{"formula": "CoAlO3", "sg": "C2/m", "case": "(100) surface, spin polarisation off", "xc": "r2SCAN meta-GGA", "E_surf [J m-2]": 1.25}
{"formula": "ScTiO3", "sg": "Pnma", "case": "(012) surface", "xc": "r2SCAN meta-GGA", "E_surf [J m-2]": 1.41}
{"formula": "LiCu2TaSe4", "sg": "P-42m", "case": "(001) surface", "xc": "r2SCAN meta-GGA", "E_surf [J m-2]": 0.26}
{"formula": "MgB4", "sg": "Pnma", "case": "(100) surface", "xc": "r2SCAN meta-GGA", "E_surf [J m-2]": 1.90}
{"formula": "ordered Rb0.5K0.5TaTeO6", "sg": "C222_1", "case": "(310) surface", "xc": "r2SCAN meta-GGA", "remark": "perhaps lowered by a distortion", "E_surf [J m-2]": 1.19}
{"formula": "orthorhombic antiperovskite Ba3SiO", "case": "(111) surface", "xc": "r2SCAN+rVV10", "remark": "perhaps lowered by a distortion", "E_surf [J m-2]": 0.55}
{"formula": "LiMg2AlF8", "sg": "P-42_1m", "case": "(103) surface", "xc": "r2SCAN meta-GGA", "E_surf [J m-2]": 0.79}
{"formula": "GaB4As5", "sg": "C2", "case": "(301) surface", "xc": "r2SCAN+rVV10", "E_surf [J m-2]": 1.36}
{"formula": "ordered Mg0.5Hg0.5SiN2", "sg": "I-4", "case": "(121) surface", "xc": "r2SCAN meta-GGA", "remark": "may be polar", "E_surf [J m-2]": 2.24}
{"formula": "Sr2IrTaO6", "sg": "P2_1/c", "case": "(101) surface", "xc": "r2SCAN meta-GGA", "E_surf [J m-2]": 1.60}
{"formula": "ordered Mg0.5Cd0.5S", "sg": "I-42d", "case": "(103) surface", "xc": "r2SCAN+rVV10", "E_surf [J m-2]": 0.84}
{"formula": "Lu3Pd4", "sg": "R-3", "case": "(3-2-12) surface", "xc": "r2SCAN+rVV10", "E_surf [J m-2]": 1.59}